First-principles data

Calculations on Ga2InScO6 (Cm) with MACE-MPA-0 (machine-learned potential) yield an average volume per atom of 12.5 Å3/atom.

Calculations on a neutral Pb vacancy (site 2 of 2) in Pb4SnSe5 (C2/m) (30-atom cell, from the pure elements) with DFT (PBEsol) yield an energy of formation of 1.89 eV.

Calculations on a neutral Ti vacancy (next to 2 Ge, 4 Si and 6 Ti) in Ti3WSi3Ge (Pm) (32-atom supercell, elemental reference states) with DFT (PBE) yield an energy of formation of 2.62 eV.

With r2SCAN meta-GGA, we obtain for NbTiZrN3(010) surface (Imm2) (6.6 Å thin film) a work function φ of 2.49 eV.

Calculations on Zn5MgO6 (P-4m2) with PBE+D3(BJ) yield a mixing energy relative to MgO and ZnO in the Pm-3n structure of -3.111 meV/atom.

With DFT (PBEsol), we obtain for beta-cobalt(001) surface (15.6 Å thin film) a work function φ of 4.78 eV. When Co (fcc, Fm-3m) is measured, the work function is 5 eV.

Calculations on the (001) face of sodium hexafluoroarsenate (NaAsF6) (Fm-3m) (12.1 Å thin film) with DFT-LDA (remark: doubtful: it includes the strain energy of another functional's geometry) yield a surface energy of 0.15 J/m².

Calculations on a neutral As vacancy (next to 2 Ga and 2 In) in GaIn2PAs2 (Imm2) (30-atom host supercell) with HSE03 yield a theoretical largest eigenvalue gap in the neighborhood of the Fermi level of 1.169 eV and a largest atomic spin magnetic moment of 0.041 μ_B.

Calculations on B substituting for Ge in Ge2SiN4 (I-42d) (substitution level 1/8) with DFT (PBEsol) yield a substitutional energy of 0.27 eV.

With DFT (PBEsol), we obtain for Th3Na(111) surface (Pm-3m) (14.3 Å thin film) a work function φ of 3.54 eV.

With DFT (PBE), we obtain for BaTaO3 (Pm-3m) an average volume per atom of 14.0 Å3/atom.

With DFT-LDA, we obtain for CaCu5-type lanthanum pentanickel a net magnetic moment μ of 0.17 Bohr magnetons per atom.

With MACE-MPA-0 (machine-learned potential), we obtain for a neutral Sb vacancy in anti-Th3P4-type La4Sb3 (La-rich limit, 28-atom supercell) an energy of formation of 0.84 eV.

Calculations on InAgOSe (I2_12_12_1) with DFT (PBEsol) (remark: doubtful) yield a density of electronic states g(E) within roughly 0.4 eV on either side of the Fermi level of 0.074 states/eV per atom.

With PET-MAD-S 1.6 (machine-learned potential), we obtain for Cu substituting for Li in Zn3Li (P6_3/mmc) (substitution level 1/6) a substitutional energy of 0.37 eV.

With PBE0@PBE, we obtain for Mg3H2Cl4 (I4/mmm) a theoretical largest eigenvalue gap in the neighborhood of the Fermi level of 5.716 eV and a theoretical energy of the lowest unoccupied state relative to the highest occupied state of 5.716 eV.